{"formula": "metal–ferroelectric–metal stack (P4mm BaTiO3 (001) film, RuO2 (110) electrodes with O termination, short-circuited)", "case": "11 cation planes thick, ending in BaO, rutile RuO2 strained to fit the film, single domain, polarity named as it started, at the interface that the polarization points away from", "xc": "r²SCAN+rVV10", "remark": "not checked against measurements; the film didn't stay uniform, so its phase and any polarization are only the starting ones; an interface reacted", "N_contacts/A for O(film)–Ru(electrode) [per nm²]": 3.8, "minimum distance between O in the film and Ru in the electrode [angstrom]": 1.88, "interatomic distance averaged over O(film)···Ru(electrode) contacts [angstrom]": 1.91, "N_contacts/A for Ba(film)–O(electrode) [per nm²]": 12.7, "minimum distance between Ba in the film and O in the electrode [angstrom]": 2.53, "interatomic distance averaged over Ba(film)···O(electrode) contacts [angstrom]": 2.82}